* Fe3Pt2 (I4/mmm): PET-OMat-S (machine-learned potential) formation energy from the elements -0.11 eV per atom
* orthorhombic PtNiCuAl (Pmmm, #47): RPA@r2SCAN formation energy from the elements -0.56 eV per atom
* tetragonal MnCo2Ni9 (P4/mmm, #123): DFT (PBEsol) formation energy from the elements -0.02 eV per atom
* Ru4SiGe (Pmn21): SevenNet-0 (machine-learned potential) formation energy from the elements -0.28 eV per atom
* ZrCo2Ge3 (I4/mmm): DFT (PBEsol) formation energy from the elements -0.50 eV per atom
* tetragonal Rb2NiF5 (P4/mmm, #123), spins ferromagnetic: DFT (PBEsol) (remark: doubtful) formation energy from the elements -2.31 eV per atom
* orthorhombic CdGeAs2 (Ama2, #40): MACE-MPA-0 (machine-learned potential) formation energy from the elements -0.05 eV per atom; vs lab value: CdGeAs2 (I-42d): formation enthalpy -64.8 kJ/mol
* trigonal SrSbAsO6 (P-31m, #162): HSE06 hybrid DFT (remark: doubtful: it includes the strain energy of another functional's geometry) formation energy from the elements -1.87 eV per atom
* Au2CdSnS4 (Pmn21): DFT (PBEsol) formation energy from the elements -0.23 eV per atom
* tetragonal AgAlZrSe4 (I-4, #82): SCAN (remark: doubtful: it includes the strain energy of another functional's geometry) formation energy from the elements -0.91 eV per atom
* orthorhombic Cu2PtNiAl4 (Imma, #74): MACE-MPA-0 (machine-learned potential) formation energy from the elements -0.51 eV per atom
* LuMn2Al5 (I4/mmm): PET-OMat-S (machine-learned potential) formation energy from the elements -0.32 eV per atom